r2SCAN+rVV10//rev-vdW-DF2 run on cleavage of one Mo–(CH3)3CN bond in adsorbed Mo((CH3)3CN)2(N(CH3)2)2 to give Mo((CH3)3CN)(N(CH3)2)2* + (CH3)3CN* on the Mo(321) slab precovered by 5.4 CH3 species per nm², cell cross-section 1.67 nm^2 (remark: the same calculation in rev-vdW-DF2 missed its lab check on clean surfaces' barriers; the layer rearranges into a higher form than its reference, and a lower one may exist; an adsorbed state may be short-lived; the barrier may be far too high, as the path may not begin at the reactant's lowest pose; the search may have missed a lower arrangement of the layer; no saddle was found on the path) finished: barrier along the proposed path, relative to the adsorbed reactant = 0.58 eV